Computed values

PBEsol run on Ga3PAs2 (P3m1, no. 156), +2.25% shear strain between [1-100] and [0001] finished: energy relative to the unstrained cell = 1.446 meV/atom, shear stress = 0.946 GPa
MACE-MPA-0 (machine-learned potential) run on Ba3HfTi2O9 (P4/mmm), -1% uniaxial strain along [001] finished: energy relative to the unstrained cell = 1.054 meV/atom, uniaxial stress, positive in tension = -2.492 GPa
PBEsol0 run on In2Ga4ScAlSe12 (P1), +0.75% biaxial strain in the (010) plane (remark: doubtful: it includes the strain energy of another functional's geometry) finished: energy relative to the unstrained cell = 0.998 meV/atom
PBE run on CaGa2As2 (R-3m), -1% uniaxial strain along [11-20] finished: energy relative to the unstrained cell = 0.766 meV/atom, uniaxial stress, positive in tension = -0.952 GPa
PET-OMat-S (machine-learned potential) run on Ni3Sn2Bi2 (C2/m), +1.5% biaxial strain in the (001) plane finished: energy relative to the unstrained cell = 2.992 meV/atom, mean in-plane stress, positive in tension = 1.577 GPa
LDA run on In3GaTeSe3 (Cm, no. 8), +2% uniaxial strain along [001] finished: energy relative to the unstrained cell = 2.009 meV/atom, uniaxial stress, positive in tension = 1.109 GPa
PBE run on In4Sb3Bi (Pmm2, no. 25), +4.5% shear strain between [010] and [001] finished: energy relative to the unstrained cell = 5.224 meV/atom, shear stress = 0.968 GPa
PBE run on CdHgS2 (P3m1, no. 156), +1% uniaxial strain along [0001] finished: energy relative to the unstrained cell = 0.494 meV/atom, uniaxial stress, positive in tension = 0.592 GPa
CHGNet 0.3.0 (machine-learned potential) run on Fe2TiO5 (ferric titanate) (Cmcm, no. 63), -1.5% biaxial strain in the (100) plane finished: energy relative to the unstrained cell = 2.999 meV/atom, mean in-plane stress, positive in tension = -2.758 GPa
SevenNet-l3i5+D3(BJ) (machine-learned potential) run on Cs2CdZnO3 (Pc), +3% biaxial strain in the (100) plane finished: energy relative to the unstrained cell = 10.44 meV/atom, mean in-plane stress, positive in tension = 2.776 GPa
SevenNet-l3i5+D3(BJ) (machine-learned potential) run on Pb2ZrTiO6 (PZT 50/50) (Pmm2, no. 25), -0.8% biaxial strain in the (001) plane finished: energy relative to the unstrained cell = 0.924 meV/atom, mean in-plane stress, positive in tension = -1.309 GPa
r2SCAN+rVV10 run on Lu4ScGaAl2O12 (R3, no. 146), +2.4% uniaxial strain along [1-100] finished: energy relative to the unstrained cell = 4.753 meV/atom, uniaxial stress, positive in tension = 5.531 GPa
PBEsol run on Li2TaNbO6 (R3, no. 146), -1.5% biaxial strain in the (0001) plane finished: energy relative to the unstrained cell = 5.684 meV/atom, mean in-plane stress, positive in tension = -5.132 GPa
PET-OMAD-S+D3(BJ) (machine-learned potential) run on alpha-quartz silicon dioxide (P3221, no. 154), -1.2% biaxial strain in the (0001) plane finished: energy relative to the unstrained cell = 0.914 meV/atom, mean in-plane stress, positive in tension = -1.020 GPa
MACE-MPA-0 (machine-learned potential) run on La2Lu2N3F3 (Pm, no. 6), +1% biaxial strain in the (001) plane finished: energy relative to the unstrained cell = 1.371 meV/atom, mean in-plane stress, positive in tension = 1.343 GPa
PET-OMat-S (machine-learned potential) run on Fe2CoNi (P2/m, no. 10), +1% uniaxial strain along [010] finished: energy relative to the unstrained cell = 0.573 meV/atom, uniaxial stress, positive in tension = 1.609 GPa
MACE-MPA-0 (machine-learned potential) run on Cu2InAlO4 (P-3m1, no. 164), -0.5% uniaxial strain along [0001] finished: energy relative to the unstrained cell = 0.307 meV/atom, uniaxial stress, positive in tension = -1.607 GPa
PET-MAD-S 1.6 (machine-learned potential) run on orthorhombic perovskite scandium aluminate, -2.4% biaxial strain in the (001) plane finished: energy relative to the unstrained cell = 15.22 meV/atom, mean in-plane stress, positive in tension = -11.35 GPa
PET-OMat-S (machine-learned potential) run on MnB2 (manganese diboride) (P6/mmm, no. 191), +1.6% biaxial strain in the (0001) plane finished: energy relative to the unstrained cell = 8.835 meV/atom, mean in-plane stress, positive in tension = 11.46 GPa
PBEsol run on BiSbSTe2 (Pm), +1.5% biaxial strain in the (001) plane finished: energy relative to the unstrained cell = 2.653 meV/atom, mean in-plane stress, positive in tension = 0.913 GPa
GFN1-xTB (tight binding) run on Ti4C3N (R-3m, no. 166), +2.4% biaxial strain in the (0001) plane finished: energy relative to the unstrained cell = 16.10 meV/atom, mean in-plane stress, positive in tension = 10.44 GPa
PET-OMAD-S (machine-learned potential) run on NiAs-type molybdenum mononitride (P63/mmc, no. 194), -4.5% uniaxial strain along [0001] finished: energy relative to the unstrained cell = 35.98 meV/atom, uniaxial stress, positive in tension = -26.57 GPa
PBEsol run on Li2BiNbO6 (R3, no. 146), -1.5% biaxial strain in the (0001) plane finished: energy relative to the unstrained cell = 3.669 meV/atom, mean in-plane stress, positive in tension = -3.248 GPa
CHGNet 0.3.0 (machine-learned potential) run on BaAlGeH (P3m1, no. 156), -2.25% uniaxial strain along [0001] finished: energy relative to the unstrained cell = 1.050 meV/atom, uniaxial stress, positive in tension = -0.660 GPa
PET-MAD-S 1.6 (machine-learned potential) run on galena (lead(II) sulfide), +1.2% uniaxial strain along [111] finished: energy relative to the unstrained cell = 0.526 meV/atom, uniaxial stress, positive in tension = 0.538 GPa
MACE-MPA-0 (machine-learned potential) run on CeRu2Si2 (I4/mmm, no. 139), -2% biaxial strain in the (100) plane finished: energy relative to the unstrained cell = 7.782 meV/atom, mean in-plane stress, positive in tension = -3.697 GPa
PET-OMat-S (machine-learned potential) run on MnFeAlAs (P21, no. 4), +1% uniaxial strain along [100] finished: energy relative to the unstrained cell = 0.714 meV/atom, uniaxial stress, positive in tension = 1.716 GPa
MACE-MPA-0 (machine-learned potential) run on CdMg3O4 (P3m1), +3.6% shear strain between [0001] and [11-20] finished: energy relative to the unstrained cell = 1.722 meV/atom, shear stress = 1.161 GPa
r2SCAN run on Cu2ZnSnSe4 (I-42m), -1.6% uniaxial strain along [100] finished: energy relative to the unstrained cell = 0.835 meV/atom, uniaxial stress, positive in tension = -0.690 GPa
PBE run on monoclinic lithium metazirconate, +1.5% biaxial strain in the (001) plane finished: energy relative to the unstrained cell = 2.529 meV/atom, mean in-plane stress, positive in tension = 2.905 GPa
MACE-MPA-0 (machine-learned potential) run on MnCoF4 (Cmm2, no. 35), +0.8% uniaxial strain along [010] finished: energy relative to the unstrained cell = 0.333 meV/atom, uniaxial stress, positive in tension = 1.009 GPa
PET-OMat-S (machine-learned potential) run on Ni6GeSi (P4/mmm, no. 123), +1% uniaxial strain along [001] finished: energy relative to the unstrained cell = 0.672 meV/atom, uniaxial stress, positive in tension = 1.929 GPa